formula  symmetry  functional  volume [Å³ per atom]
Al₆Ga₃Zn₂  R-3m  r²SCAN  16.0
InRuBaP  P4/nmm  r2SCAN+rVV10  25.3
ZnSr₂Si  Amm2  r²SCAN  29.7
Np₂YTl₃Se₆  C2/m  r2SCAN+rVV10  29.6